Relaxed structures from a DFT study of Mg at the Σ7 (111) twist grain boundary in fcc Cu

They can include metastable forms and reference structures, such as a clean host or a free molecule. Learned potentials proposed many of the starting structures, and made any amorphous part.

A periodic cell (Cu272Mg), relaxed in r2SCAN with the first 42 atoms held:
273
Lattice="10.0342 5.7932 0 -10.0342 5.7932 0 0.9193 1.8469 27.0566" pbc="T T T"
Cu -2.649 2.04 0.041
Cu -4.966 2.892 0.038
Cu 1.723 2.892 0.038
Cu -0.711 3.716 0.015
Cu 5.978 3.716 0.015
Cu -7.898 6.226 0.034
Cu -1.209 6.226 0.034
Cu 5.481 6.226 0.034
Cu -5.994 7.833 0.041
Cu 0.696 7.833 0.041
Cu -1.621 8.685 0.038
Cu 2.634 9.509 0.015
Cu -0.296 1.278 0.087
Cu -3.052 4.601 0.088
Cu 3.637 4.601 0.088
Cu -5.489 5.315 0.107
Cu 1.201 5.315 0.107
Cu 7.89 5.315 0.107
Cu -3.64 7.071 0.087
Cu 3.049 7.071 0.087
Cu 0.293 10.394 0.088
Cu 1.228 2.668 24.914
Cu -2.705 5.989 24.91
Cu 3.984 5.988 24.91
Cu -4.551 7.746 24.891
Cu 2.138 7.746 24.891
Cu 8.828 7.746 24.891
Cu -2.117 8.461 24.914
Cu 4.572 8.461 24.914
Cu 0.64 11.782 24.91
Cu 3.565 3.552 24.982
Cu -0.69 4.374 24.962
Cu -5.063 5.232 24.956
Cu 1.626 5.232 24.956
Cu -6.964 6.836 24.963
Cu -0.274 6.836 24.963
Cu 6.415 6.836 24.963
Cu 0.22 9.345 24.982
Cu 6.91 9.345 24.982
Cu -4.034 10.167 24.962
Cu 2.655 10.167 24.962
Cu -1.718 11.024 24.956
Cu 2.633 1.783 2.117
Cu 0.251 2.63 2.108
Cu -2.137 3.433 2.106
Cu 4.553 3.432 2.108
Cu -4.519 4.263 2.131
Cu 2.17 4.261 2.131
Cu -6.939 5.095 2.111
Cu -0.247 5.096 2.112
Cu 6.441 5.094 2.116
Cu -9.316 5.94 2.128
Cu -2.624 5.941 2.128
Cu 4.066 5.938 2.128
Cu -5.02 6.748 2.131
Cu 1.67 6.747 2.131
Cu 8.358 6.747 2.133
Cu -0.71 7.578 2.12
Cu 5.98 7.576 2.118
Cu -3.093 8.423 2.112
Cu 3.597 8.422 2.108
Cu 1.207 9.225 2.107
Cu -1.176 10.056 2.135
Cu 1.197 1.513 4.175
Cu -1.187 2.335 4.179
Cu -3.571 3.158 4.178
Cu 3.117 3.154 4.182
Cu -5.966 3.991 4.173
Cu 0.724 3.991 4.179
Cu -1.664 4.817 4.172
Cu 5.022 4.813 4.18
Cu -4.053 5.645 4.184
Cu 2.636 5.638 4.182
Cu 9.324 5.644 4.191
Cu -6.448 6.469 4.179
Cu 0.245 6.47 4.183
Cu 6.932 6.468 4.187
Cu -2.142 7.305 4.183
Cu 4.547 7.302 4.177
Cu -4.529 8.127 4.182
Cu 2.16 8.125 4.175
Cu -0.227 8.95 4.186
Cu -2.621 9.784 4.186
Cu 1.674 10.607 4.175
Cu -0.238 1.229 6.244
Cu 1.676 2.88 6.241
Cu -0.71 3.711 6.24
Cu -3.087 4.538 6.227
Cu 3.59 4.526 6.244
Cu -5.488 5.364 6.234
Cu 1.203 5.361 6.244
Cu -7.889 6.199 6.224
Cu -1.183 6.194 6.241
Cu 5.5 6.189 6.246
Cu -3.576 7.019 6.248
Cu 3.11 7.006 6.227
Cu -5.966 7.84 6.248
Cu 0.728 7.846 6.249
Cu 7.41 7.846 6.248
Cu -1.665 8.674 6.25
Cu 5.024 8.672 6.232
Cu -4.056 9.5 6.248
Cu 2.632 9.501 6.231
Cu 0.245 10.327 6.249
Cu 7.89 5.363 6.253
Cu 0.238 2.605 8.306
Cu -2.138 3.427 8.307
Cu 4.542 3.417 8.313
Cu 2.153 4.247 8.307
Cu -4.506 4.255 8.268
Cu -6.941 5.107 8.266
Cu -0.228 5.085 8.305
Cu 6.456 5.084 8.312
Cu -2.61 5.913 8.298
Cu 4.063 5.895 8.298
Cu -5.01 6.728 8.318
Cu 1.678 6.73 8.309
Cu 8.363 6.742 8.314
Cu -7.407 7.57 8.304
Cu -0.705 7.567 8.311
Cu 5.969 7.568 8.317
Cu -3.104 8.394 8.313
Cu 3.576 8.367 8.267
Cu 1.207 9.222 8.32
Cu -1.189 10.044 8.315
Cu 0.711 11.712 8.298
Cu 1.188 1.504 10.358
Cu -1.179 2.318 10.389
Cu -3.539 3.108 10.385
Cu 3.1 3.15 10.386
Cu 0.721 3.976 10.376
Cu -1.653 4.799 10.361
Cu 5.032 4.785 10.364
Cu -4.012 5.644 10.363
Cu 2.628 5.61 10.364
Cu 0.245 6.446 10.38
Cu -6.434 6.512 10.378
Cu 6.949 6.45 10.384
Cu 4.537 7.238 10.359
Cu -2.142 7.302 10.361
Cu -4.534 8.123 10.392
Cu 2.107 8.09 10.391
Cu -0.247 8.928 10.39
Cu -2.624 9.769 10.382
Mg 4.066 9.771 10.385
Cu 1.637 10.618 10.361
Cu -0.727 11.413 10.368
Cu -3.055 4.476 12.407
Cu 3.648 4.487 12.416
Cu -7.865 6.224 12.377
Cu -1.194 6.229 12.389
Cu 5.509 6.221 12.391
Cu 9.763 6.945 12.412
Cu -3.617 6.96 12.413
Cu 3.068 6.959 12.404
Cu 0.294 10.273 12.42
Cu 1.63 2.865 12.46
Cu -0.69 3.715 12.457
Cu 1.219 5.331 12.466
Cu 7.911 5.328 12.473
Cu -5.456 5.351 12.524
Cu -5.967 7.847 12.493
Cu 0.71 7.836 12.493
Cu 7.414 7.832 12.493
Cu 4.982 8.634 12.518
Cu -1.718 8.66 12.466
Cu -4.031 9.51 12.463
Cu 2.634 9.507 12.516
Cu 0.268 1.645 14.649
Cu 2.63 2.401 14.607
Cu -1.741 3.256 14.596
Cu 0.69 4.077 14.573
Cu -3.661 4.963 14.639
Cu 3.029 4.964 14.64
Cu -5.507 6.597 14.626
Cu 1.182 6.58 14.599
Cu 7.877 6.581 14.601
Cu 3.612 7.44 14.649
Cu -0.719 8.187 14.61
Cu 5.989 8.189 14.641
Cu 1.588 9.041 14.63
Cu -5.091 9.056 14.599
Cu -2.655 9.871 14.58
Cu 4.036 9.87 14.6
Cu -0.314 10.754 14.644
Cu -1.232 5.679 14.671
Cu 5.459 5.685 14.675
Cu -3.082 7.439 14.653
Cu 2.114 11.47 14.665
Cu -0.268 2.999 16.674
Cu 2.119 3.805 16.67
Cu -2.188 4.63 16.698
Cu 4.5 4.634 16.699
Cu -6.463 5.466 16.687
Cu 0.228 5.463 16.678
Cu 6.919 5.465 16.681
Cu -4.083 6.307 16.696
Cu 2.606 6.308 16.691
Cu 9.299 6.307 16.692
Cu -8.377 7.119 16.695
Cu -1.691 7.117 16.698
Cu 4.999 7.119 16.704
Cu 0.689 7.941 16.694
Cu 7.39 7.946 16.694
Cu -5.998 7.953 16.692
Cu -3.616 8.794 16.677
Cu 3.074 8.79 16.685
Cu -1.225 9.596 16.673
Cu 5.466 9.599 16.682
Cu 1.157 10.427 16.703
Cu 1.171 2.713 18.744
Cu -0.739 4.367 18.748
Cu 5.951 4.369 18.749
Cu 1.653 5.194 18.745
Cu -4.562 7.682 18.749
Cu 8.82 7.681 18.75
Cu -2.175 8.506 18.746
Cu -1.69 10.987 18.747
Cu -3.131 3.535 18.756
Cu 3.556 3.537 18.754
Cu -5.036 5.194 18.751
Cu -2.651 6.02 18.756
Cu 4.038 6.021 18.756
Cu -6.949 6.848 18.754
Cu -0.261 6.844 18.754
Cu 6.431 6.847 18.754
Cu 2.127 7.68 18.751
Cu 4.515 8.506 18.751
Cu 0.212 9.328 18.754
Cu 2.606 10.161 18.753
Cu 0.696 11.815 18.755
Cu -1.696 3.262 20.815
Cu 0.698 4.095 20.81
Cu -3.605 4.918 20.819
Cu 3.084 4.919 20.818
Cu -1.219 5.741 20.816
Cu 5.471 5.742 20.816
Cu -5.521 6.578 20.813
Cu 1.168 6.576 20.812
Cu 7.859 6.577 20.812
Cu -3.13 7.403 20.808
Cu 3.56 7.402 20.81
Cu 10.251 7.403 20.808
Cu -7.434 8.231 20.817
Cu -0.745 8.23 20.817
Cu 5.946 8.23 20.819
Cu -5.042 9.056 20.814
Cu 1.648 9.055 20.816
Cu -2.647 9.889 20.811
Cu 4.042 9.889 20.814
Cu -0.26 10.711 20.818
Cu 2.127 11.536 20.817
Cu -0.247 2.998 22.863
Cu 2.135 3.828 22.89
Cu -2.164 4.631 22.888
Cu 4.525 4.631 22.887
Cu 0.216 5.476 22.878
Cu 6.906 5.477 22.878
Cu -4.092 6.306 22.866
Cu 2.597 6.306 22.866
Cu -8.386 7.115 22.87
Cu -1.697 7.115 22.869
Cu 4.993 7.114 22.87
Cu -6.01 7.959 22.883
Cu 0.679 7.959 22.883
Cu 7.369 7.959 22.884
Cu -3.592 8.792 22.863
Cu 3.098 8.791 22.864
Cu -1.21 9.621 22.89
Cu 5.48 9.621 22.891
Cu 1.18 10.424 22.888
Cu 3.561 11.27 22.879
Cu -0.747 12.099 22.865

A periodic cell (Cu272Mg), relaxed in r2SCAN with the first 42 atoms held:
273
Lattice="10.0342 5.7932 0 -10.0342 5.7932 0 0.9193 1.8469 27.0566" pbc="T T T"
Cu -2.649 2.04 0.041
Cu -4.966 2.892 0.038
Cu 1.723 2.892 0.038
Cu -0.711 3.716 0.015
Cu 5.978 3.716 0.015
Cu -7.898 6.226 0.034
Cu -1.209 6.226 0.034
Cu 5.481 6.226 0.034
Cu -5.994 7.833 0.041
Cu 0.696 7.833 0.041
Cu -1.621 8.685 0.038
Cu 2.634 9.509 0.015
Cu -0.296 1.278 0.087
Cu -3.052 4.601 0.088
Cu 3.637 4.601 0.088
Cu -5.489 5.315 0.107
Cu 1.201 5.315 0.107
Cu 7.89 5.315 0.107
Cu -3.64 7.071 0.087
Cu 3.049 7.071 0.087
Cu 0.293 10.394 0.088
Cu 1.228 2.668 24.914
Cu -2.705 5.989 24.91
Cu 3.984 5.988 24.91
Cu -4.551 7.746 24.891
Cu 2.138 7.746 24.891
Cu 8.828 7.746 24.891
Cu -2.117 8.461 24.914
Cu 4.572 8.461 24.914
Cu 0.64 11.782 24.91
Cu 3.565 3.552 24.982
Cu -0.69 4.374 24.962
Cu -5.063 5.232 24.956
Cu 1.626 5.232 24.956
Cu -6.964 6.836 24.963
Cu -0.274 6.836 24.963
Cu 6.415 6.836 24.963
Cu 0.22 9.345 24.982
Cu 6.91 9.345 24.982
Cu -4.034 10.167 24.962
Cu 2.655 10.167 24.962
Cu -1.718 11.024 24.956
Cu 2.63 1.783 2.119
Cu 0.248 2.628 2.109
Cu -2.141 3.432 2.106
Cu 4.549 3.432 2.108
Cu -4.524 4.263 2.133
Cu 2.166 4.262 2.133
Cu -6.942 5.094 2.113
Cu -0.252 5.094 2.112
Cu 6.437 5.094 2.114
Cu -9.318 5.939 2.128
Cu -2.629 5.94 2.129
Cu 4.062 5.939 2.129
Cu -5.024 6.748 2.132
Cu 1.666 6.747 2.131
Cu 8.354 6.747 2.132
Cu -0.714 7.576 2.118
Cu 5.975 7.576 2.118
Cu -3.097 8.422 2.111
Cu 3.593 8.422 2.11
Cu 1.204 9.225 2.107
Cu -1.179 10.055 2.133
Cu 1.194 1.509 4.18
Cu -1.193 2.333 4.176
Cu -3.58 3.157 4.18
Cu 3.11 3.156 4.183
Cu -5.973 3.991 4.179
Cu 0.717 3.988 4.178
Cu -1.675 4.814 4.174
Cu 5.014 4.813 4.18
Cu -4.062 5.644 4.188
Cu 2.629 5.642 4.187
Cu 9.316 5.642 4.187
Cu -6.454 6.468 4.183
Cu 0.236 6.467 4.181
Cu 6.924 6.467 4.183
Cu -2.151 7.303 4.182
Cu 4.539 7.303 4.181
Cu -4.537 8.126 4.181
Cu 2.153 8.126 4.177
Cu -0.235 8.948 4.182
Cu -2.629 9.783 4.182
Cu 1.668 10.607 4.176
Cu -0.247 1.226 6.237
Cu 1.668 2.876 6.243
Cu -0.723 3.707 6.238
Cu -3.109 4.534 6.238
Cu 3.579 4.532 6.245
Cu -5.499 5.363 6.245
Cu 1.191 5.357 6.24
Cu 7.878 5.361 6.247
Cu -7.891 6.188 6.239
Cu -1.199 6.189 6.239
Cu 5.489 6.189 6.243
Cu -3.589 7.02 6.246
Cu 3.102 7.018 6.241
Cu -5.977 7.843 6.248
Cu 0.713 7.842 6.242
Cu 7.4 7.844 6.242
Cu -1.678 8.671 6.245
Cu 5.012 8.673 6.241
Cu -4.068 9.501 6.245
Cu 2.622 9.501 6.238
Cu 0.232 10.324 6.241
Cu 0.223 2.601 8.3
Cu -2.161 3.427 8.302
Cu 4.527 3.423 8.312
Cu 2.141 4.241 8.304
Cu -4.54 4.253 8.294
Cu -6.936 5.083 8.302
Cu -0.244 5.081 8.3
Cu 6.443 5.084 8.308
Cu -2.635 5.911 8.297
Cu 4.051 5.908 8.304
Cu -5.026 6.736 8.317
Cu 1.664 6.726 8.296
Cu 8.349 6.74 8.305
Cu -7.415 7.554 8.312
Cu -0.723 7.561 8.306
Cu 5.959 7.563 8.308
Cu -3.12 8.396 8.308
Cu 3.57 8.394 8.299
Cu 1.183 9.217 8.302
Cu -1.204 10.041 8.308
Cu 0.699 11.707 8.287
Cu 4.072 9.771 10.347
Cu 1.65 10.612 10.336
Cu 1.161 1.502 10.351
Cu -1.216 2.329 10.376
Cu -3.593 3.133 10.371
Cu 3.087 3.117 10.38
Cu 0.703 3.973 10.367
Cu -1.674 4.804 10.35
Cu 5.011 4.802 10.36
Cu -4.061 5.616 10.36
Cu 2.615 5.595 10.355
Cu -6.452 6.44 10.396
Cu 0.239 6.45 10.371
Cu 6.924 6.463 10.374
Cu -2.17 7.294 10.352
Cu 4.506 7.295 10.366
Cu -4.559 8.116 10.384
Cu 2.125 8.091 10.355
Cu -0.249 8.921 10.381
Cu -2.639 9.77 10.374
Cu -0.739 11.417 10.351
Cu -0.703 3.719 12.447
Cu 3.632 4.449 12.408
Cu -3.049 4.478 12.406
Cu -1.228 6.221 12.377
Cu 5.48 6.223 12.383
Cu -7.927 6.293 12.399
Cu 3.056 6.881 12.407
Cu -3.621 6.97 12.402
Cu 9.726 6.962 12.404
Cu 0.209 10.296 12.387
Cu 1.611 2.893 12.456
Cu -5.432 5.346 12.475
Cu 1.184 5.331 12.459
Cu 7.863 5.341 12.459
Cu -5.975 7.829 12.484
Cu 0.663 7.812 12.488
Cu 7.407 7.835 12.48
Cu 5.02 8.65 12.454
Cu -1.737 8.661 12.461
Cu -4.047 9.509 12.452
Mg 2.634 9.505 12.507
Cu 0.295 1.639 14.635
Cu 2.645 2.404 14.592
Cu -1.724 3.252 14.592
Cu 0.705 4.078 14.572
Cu -3.625 4.967 14.643
Cu 3.048 4.977 14.632
Cu -5.486 6.588 14.601
Cu 1.198 6.588 14.595
Cu 7.897 6.583 14.592
Cu -3.067 7.44 14.643
Cu 3.618 7.465 14.63
Cu -0.714 8.193 14.607
Cu 5.997 8.194 14.611
Cu -5.078 9.056 14.593
Cu -2.641 9.877 14.572
Cu 4.092 9.886 14.633
Cu -0.287 10.757 14.643
Cu -1.205 5.683 14.664
Cu 5.475 5.691 14.667
Cu 1.576 9.039 14.704
Cu 2.148 11.464 14.677
Cu -0.252 2.998 16.666
Cu 2.137 3.81 16.662
Cu -2.167 4.631 16.696
Cu 4.515 4.638 16.692
Cu -6.444 5.47 16.697
Cu 0.244 5.462 16.677
Cu 6.934 5.468 16.673
Cu -4.07 6.308 16.691
Cu 2.622 6.316 16.685
Cu 9.314 6.312 16.687
Cu -8.362 7.126 16.694
Cu -1.681 7.115 16.695
Cu 5.013 7.124 16.692
Cu 0.691 7.932 16.718
Cu 7.402 7.946 16.682
Cu -5.983 7.952 16.679
Cu -3.602 8.795 16.669
Cu 3.093 8.794 16.697
Cu -1.209 9.598 16.669
Cu 5.495 9.597 16.692
Cu 1.171 10.438 16.725
Cu 1.182 2.719 18.741
Cu 3.568 3.539 18.746
Cu -0.727 4.367 18.747
Cu 5.962 4.37 18.743
Cu 1.665 5.197 18.742
Cu 6.442 6.848 18.748
Cu -4.552 7.683 18.744
Cu 8.83 7.683 18.745
Cu -2.165 8.506 18.741
Cu -1.679 10.989 18.742
Cu -3.116 3.534 18.757
Cu -5.024 5.195 18.753
Cu -2.641 6.02 18.754
Cu 4.05 6.024 18.75
Cu -0.256 6.841 18.761
Cu -6.939 6.852 18.753
Cu 2.138 7.681 18.756
Cu 4.528 8.506 18.752
Cu 0.221 9.33 18.761
Cu 2.618 10.164 18.762
Cu 0.705 11.822 18.76
Cu -1.687 3.263 20.816
Cu 0.705 4.098 20.809
Cu -3.597 4.918 20.819
Cu 3.092 4.92 20.814
Cu -1.213 5.741 20.818
Cu 5.479 5.743 20.812
Cu -5.514 6.579 20.812
Cu 1.175 6.577 20.813
Cu 7.867 6.578 20.809
Cu -3.123 7.403 20.806
Cu 3.568 7.403 20.81
Cu 10.258 7.407 20.808
Cu -7.426 8.234 20.814
Cu -0.739 8.23 20.818
Cu 5.954 8.23 20.818
Cu -5.034 9.057 20.811
Cu 1.655 9.056 20.82
Cu -2.64 9.89 20.807
Cu 4.051 9.889 20.817
Cu -0.253 10.714 20.819
Cu 2.134 11.539 20.819
Cu -0.242 3 22.864
Cu 2.139 3.83 22.889
Cu -2.161 4.631 22.889
Cu 4.529 4.632 22.885
Cu 0.22 5.477 22.879
Cu 6.91 5.477 22.876
Cu -4.088 6.307 22.865
Cu 2.601 6.306 22.865
Cu -8.382 7.117 22.869
Cu -1.694 7.115 22.869
Cu 4.997 7.114 22.869
Cu -6.006 7.96 22.882
Cu 0.682 7.959 22.884
Cu 7.373 7.959 22.883
Cu -3.588 8.792 22.862
Cu 3.102 8.791 22.866
Cu -1.207 9.622 22.889
Cu 5.484 9.621 22.891
Cu 1.184 10.426 22.889
Cu 3.565 11.271 22.879
Cu -0.743 12.101 22.864

A periodic cell (Cu272Mg), relaxed in r2SCAN with the first 42 atoms held:
273
Lattice="10.0342 5.7932 0 -10.0342 5.7932 0 0.9193 1.8469 27.0566" pbc="T T T"
Cu -2.649 2.04 0.041
Cu -4.966 2.892 0.038
Cu 1.723 2.892 0.038
Cu -0.711 3.716 0.015
Cu 5.978 3.716 0.015
Cu -7.898 6.226 0.034
Cu -1.209 6.226 0.034
Cu 5.481 6.226 0.034
Cu -5.994 7.833 0.041
Cu 0.696 7.833 0.041
Cu -1.621 8.685 0.038
Cu 2.634 9.509 0.015
Cu -0.296 1.278 0.087
Cu -3.052 4.601 0.088
Cu 3.637 4.601 0.088
Cu -5.489 5.315 0.107
Cu 1.201 5.315 0.107
Cu 7.89 5.315 0.107
Cu -3.64 7.071 0.087
Cu 3.049 7.071 0.087
Cu 0.293 10.394 0.088
Cu 1.228 2.668 24.914
Cu -2.705 5.989 24.91
Cu 3.984 5.988 24.91
Cu -4.551 7.746 24.891
Cu 2.138 7.746 24.891
Cu 8.828 7.746 24.891
Cu -2.117 8.461 24.914
Cu 4.572 8.461 24.914
Cu 0.64 11.782 24.91
Cu 3.565 3.552 24.982
Cu -0.69 4.374 24.962
Cu -5.063 5.232 24.956
Cu 1.626 5.232 24.956
Cu -6.964 6.836 24.963
Cu -0.274 6.836 24.963
Cu 6.415 6.836 24.963
Cu 0.22 9.345 24.982
Cu 6.91 9.345 24.982
Cu -4.034 10.167 24.962
Cu 2.655 10.167 24.962
Cu -1.718 11.024 24.956
Cu 2.639 1.782 2.12
Cu 0.256 2.627 2.111
Cu -2.132 3.43 2.107
Cu 4.556 3.431 2.107
Cu -4.515 4.261 2.133
Cu 2.174 4.261 2.134
Cu -6.934 5.094 2.115
Cu -0.244 5.093 2.114
Cu 6.444 5.093 2.113
Cu -9.31 5.939 2.129
Cu -2.62 5.938 2.128
Cu 4.069 5.939 2.129
Cu -5.016 6.746 2.132
Cu 1.674 6.746 2.131
Cu 8.363 6.746 2.132
Cu -0.706 7.576 2.117
Cu 5.983 7.576 2.118
Cu -3.089 8.421 2.109
Cu 3.601 8.422 2.109
Cu 1.213 9.225 2.106
Cu -1.171 10.055 2.132
Cu 1.21 1.508 4.183
Cu -1.176 2.33 4.18
Cu -3.562 3.153 4.181
Cu 3.126 3.154 4.184
Cu -5.956 3.989 4.18
Cu 0.732 3.987 4.182
Cu -1.66 4.81 4.177
Cu 5.028 4.812 4.178
Cu -4.045 5.64 4.188
Cu 2.644 5.641 4.188
Cu 9.333 5.641 4.187
Cu -6.438 6.466 4.185
Cu 0.252 6.466 4.18
Cu 6.94 6.466 4.181
Cu -2.135 7.3 4.178
Cu 4.554 7.302 4.179
Cu -4.522 8.124 4.179
Cu 2.169 8.126 4.176
Cu -0.218 8.949 4.178
Cu -2.614 9.782 4.178
Cu 1.685 10.606 4.178
Cu -0.219 1.221 6.246
Cu 1.691 2.876 6.247
Cu -0.699 3.703 6.243
Cu -3.087 4.526 6.242
Cu 3.601 4.53 6.245
Cu -5.474 5.359 6.247
Cu 1.214 5.358 6.245
Cu 7.902 5.36 6.243
Cu -7.865 6.187 6.244
Cu -1.177 6.184 6.235
Cu 5.51 6.189 6.237
Cu -3.565 7.014 6.241
Cu 3.125 7.017 6.241
Cu -5.953 7.841 6.248
Cu 0.738 7.841 6.237
Cu 7.427 7.838 6.245
Cu -1.654 8.67 6.235
Cu 5.038 8.67 6.241
Cu -4.046 9.499 6.239
Cu 2.648 9.5 6.239
Cu 0.258 10.324 6.24
Cu 0.256 2.595 8.309
Cu -2.13 3.416 8.311
Cu 4.557 3.422 8.312
Cu -4.515 4.245 8.308
Cu 2.171 4.244 8.309
Cu -6.903 5.08 8.307
Cu -0.216 5.076 8.302
Cu 6.467 5.087 8.294
Cu -2.607 5.898 8.292
Cu 4.081 5.907 8.3
Cu -4.991 6.733 8.312
Cu 1.699 6.734 8.302
Cu 8.387 6.731 8.312
Cu -7.384 7.557 8.311
Cu -0.694 7.557 8.29
Cu 5.996 7.56 8.307
Cu -3.091 8.391 8.294
Cu 3.607 8.393 8.299
Cu 1.218 9.216 8.3
Cu -1.173 10.039 8.296
Cu 0.738 11.696 8.303
Cu -2.137 7.273 10.323
Cu -2.621 9.782 10.332
Cu 1.208 1.487 10.36
Cu -1.173 2.316 10.389
Cu -3.561 3.129 10.386
Cu 3.124 3.126 10.384
Cu 0.74 3.968 10.373
Cu -1.637 4.793 10.358
Cu 5.044 4.804 10.359
Cu -4.03 5.606 10.363
Cu 2.655 5.61 10.36
Cu -6.407 6.453 10.377
Cu 0.283 6.45 10.355
Cu 6.97 6.457 10.374
Cu 4.559 7.287 10.357
Cu -4.518 8.114 10.382
Cu 2.186 8.115 10.361
Cu -0.213 8.92 10.353
Cu 4.091 9.768 10.37
Cu 1.705 10.59 10.362
Cu -0.688 11.394 10.366
Cu -1.729 8.669 12.33
Cu -3.006 4.483 12.423
Cu 3.668 4.476 12.414
Cu -7.85 6.22 12.383
Cu -1.145 6.238 12.371
Cu 5.536 6.227 12.388
Cu -3.581 6.945 12.401
Cu 3.108 6.94 12.402
Cu 9.784 6.929 12.411
Cu 0.782 7.822 12.424
Cu -4.023 9.502 12.445
Cu 2.687 9.503 12.441
Cu 0.318 10.244 12.428
Cu 1.647 2.858 12.451
Cu -0.666 3.705 12.459
Cu -5.438 5.327 12.462
Cu 1.246 5.32 12.453
Cu 7.931 5.32 12.461
Cu -5.947 7.83 12.478
Cu 7.431 7.835 12.478
Cu 5.001 8.662 12.453
Mg -0.738 8.201 14.541
Cu 0.25 1.681 14.646
Cu 2.618 2.402 14.602
Cu -1.76 3.234 14.589
Cu 0.686 4.091 14.568
Cu 3.033 4.944 14.638
Cu -3.687 4.953 14.637
Cu -1.28 5.627 14.649
Cu -5.552 6.572 14.594
Cu 1.226 6.569 14.578
Cu 7.838 6.583 14.594
Cu 3.604 7.446 14.649
Cu 5.962 8.193 14.607
Cu -5.11 9.054 14.584
Cu 1.648 9.065 14.589
Cu -2.71 9.901 14.566
Cu 4.034 9.878 14.571
Cu -0.325 10.827 14.635
Cu 5.419 5.698 14.673
Cu -3.176 7.421 14.67
Cu 2.091 11.49 14.668
Cu -0.285 3.017 16.672
Cu 2.103 3.81 16.667
Cu -2.212 4.631 16.7
Cu 4.491 4.631 16.699
Cu -6.485 5.464 16.678
Cu 0.208 5.486 16.654
Cu 6.899 5.477 16.681
Cu -4.112 6.299 16.7
Cu 2.602 6.307 16.689
Cu 9.278 6.329 16.694
Cu -8.396 7.125 16.693
Cu -1.723 7.107 16.716
Cu 4.988 7.123 16.703
Cu -6.009 7.949 16.678
Cu 0.701 7.949 16.703
Cu 7.368 7.954 16.685
Cu -3.623 8.799 16.672
Cu 3.068 8.794 16.681
Cu -1.247 9.628 16.695
Cu 5.446 9.597 16.674
Cu 1.133 10.422 16.685
Cu 1.157 2.718 18.741
Cu 3.544 3.538 18.747
Cu -0.751 4.379 18.742
Cu 5.941 4.372 18.748
Cu -5.054 5.194 18.749
Cu 1.639 5.199 18.738
Cu -6.962 6.85 18.747
Cu -4.574 7.685 18.745
Cu 8.806 7.692 18.748
Cu 2.589 10.163 18.746
Cu 0.682 11.818 18.749
Cu -3.147 3.539 18.755
Cu -2.671 6.019 18.767
Cu 4.029 6.022 18.756
Cu -0.272 6.851 18.752
Cu 6.419 6.853 18.755
Cu 2.124 7.68 18.758
Cu -2.187 8.511 18.751
Cu 4.503 8.508 18.751
Cu 0.2 9.332 18.756
Cu -1.705 11.002 18.758
Cu -1.705 3.268 20.814
Cu 0.689 4.098 20.806
Cu -3.617 4.919 20.823
Cu 3.075 4.92 20.814
Cu -1.227 5.746 20.816
Cu 5.464 5.745 20.816
Cu -5.53 6.58 20.81
Cu 1.16 6.578 20.811
Cu 7.85 6.584 20.816
Cu -3.139 7.406 20.81
Cu 3.554 7.403 20.812
Cu 10.241 7.406 20.805
Cu -7.443 8.233 20.813
Cu -0.753 8.233 20.819
Cu 5.937 8.233 20.819
Cu -5.05 9.059 20.812
Cu 1.64 9.057 20.816
Cu -2.655 9.893 20.813
Cu 4.032 9.891 20.812
Cu -0.267 10.715 20.818
Cu 2.118 11.538 20.812
Cu -0.251 3 22.862
Cu 2.13 3.829 22.888
Cu -2.169 4.633 22.887
Cu 4.52 4.633 22.886
Cu 0.212 5.477 22.877
Cu 6.902 5.479 22.879
Cu -4.097 6.308 22.866
Cu 2.593 6.306 22.865
Cu -8.39 7.116 22.867
Cu -1.702 7.116 22.87
Cu 4.989 7.116 22.871
Cu -6.015 7.961 22.882
Cu 0.675 7.959 22.884
Cu 7.365 7.962 22.885
Cu -3.596 8.794 22.863
Cu 3.093 8.792 22.864
Cu -1.213 9.623 22.891
Cu 5.474 9.623 22.892
Cu 1.176 10.426 22.887
Cu 3.556 11.272 22.878
Cu -0.751 12.101 22.865
